Simulation summary

| Compound | Theory | Remark | Hole barrier from the lower sheet into the upper [eV] |
|---|---|---|---|
| bilayer with ZrNCl on top of Mo0.75W0.25S2 | r2SCAN+rVV10 with HSE06 band edges | this method failed a lab check: barrier for holes | 1.24 |
| bilayer with MoSTe on top of WTeSe | r2SCAN+rVV10 with HSE06 band edges | this method failed a lab check: barrier for holes | -0.591 |
| bilayer with MgAl2S4 on top of MoS2 | r2SCAN+rVV10 with HSE06 band edges | this method failed a lab check: barrier for holes | -0.271 |
| bilayer with MgBr2 on top of WTeSe | r2SCAN+rVV10 with HSE06 band edges | this method failed a lab check: barrier for holes | 2.67 |
| bilayer with WSeS on top of PtSeTe | r2SCAN+rVV10 with HSE06 band edges | this method failed a lab check: barrier for holes | 0.984 |
| bilayer with AlOCl on top of PtSe2 | r2SCAN+rVV10 with HSE06 band edges | this method failed a lab check: barrier for holes | 3.06 |
| PtSeS on Mo0.25W0.75Te2 | r2SCAN+rVV10 with HSE06 band edges | this method failed a lab check: barrier for holes | 1.73 |
| WTeSe on MoSSe | r2SCAN+rVV10 with HSE06 band edges | this method failed a lab check: barrier for holes | -0.196 |